Calculated properties

crystal & system & functional & remark & result \\
\hline
uncovered (0001) face of cobalt & surface Co atom (bonded to H and 9 Co, and to S of the adsorbate; 0.1 Å above the adsorbate-free surface's top heavy atom) beside reacted PhSH (split into C6H5S (on Co) and H (on Co)), coverage 1.19 × 10¹⁴ cm⁻² & r²SCAN ΔSCF on r²SCAN+rVV10 geometries & its lab check passed, but had no case like this; other products may be lower; about the mean of a spin-split line & core-level Co 2p3/2 binding-energy shift (relative to the substrate's own line) -0.08 eV; initial-state part of the Co 2p3/2 shift (relative to the substrate's own line) -0.13 eV; final-state (screening) part of the Co 2p3/2 shift (relative to the substrate's own line) 0.05 eV \\
clean CoSi2(111) surface with Si–Co–Si trilayer termination & Co atom (in C2CoNO3; bonded to N and 2 C, and to Si and Co of the surface) of reacted Co(CO)3(NO) (split into C2CoNO3 (on Co and Si) and CO (on Co)), coverage 0.91 × 10¹⁴ cm⁻² & PBEsol ΔSCF on r²SCAN+rVV10 geometries & not checked against measurements; other products may be lower; less sure for a transition metal in a compound & core-level Co 2p3/2 binding-energy shift (relative to Co bonded to N and 3 C in gaseous Co(CO)3(NO), after adding the adsorbate-free surface's work function) -2.55 eV \\